DFT results

DFT-r2SCAN predicts that WRu₂Pt₄ [C2/m] has a mean interband ε2 from 800 to 2500 nm of 90. DFT-r2SCAN predicts that ScNiBC [P4/nmm] has a colour CIELAB (L*) of 75, a colour CIELAB (a*) of 0.00, a colour CIELAB (b*) of 2 and a colour CIELAB (C*) of 2. DFT-r2SCAN predicts that CoPtZnAl [F4̄3m] has a largest spin moment within a sphere of 1.45 μB. DFT-r2SCAN gives La₂CuGe [P2₁/m] a states at the Fermi level of 0.77 per eV per atom. DFT-r2SCAN predicts that Sr₃La₂PuN₆ [C2/m] has a volume of 18 Å³ per atom. DFT-r2SCAN predicts that CaPt3Al6 [P21/m] has a reflectance (450 nm) of 42 %, a reflectance (550 nm) of 49 %, a reflectance (633 nm) of 55 % and a reflectance (650 nm) of 55 %. DFT-r2SCAN predicts that CoSeS [P2₁3] has a mean Bader charge (Co) of 0.65 e, a mean Bader charge (Se) of -0.14 e and a mean Bader charge (S) of -0.52 e. DFT-r2SCAN gives Ba₂Ag₄ZnGa₃ [P4̄m2] a field gradient Vzz (Ba) of 2.45 ×10²¹ V/m², a field gradient's asymmetry (Ba) of 0.51, a quadrupole coupling size (Ba) of 14.0 MHz, a highest NQR line (Ba) of 7.30 MHz, a field gradient Vzz (Zn) of 4.70 ×10²¹ V/m² and a field gradient's asymmetry (Zn) of 0.00.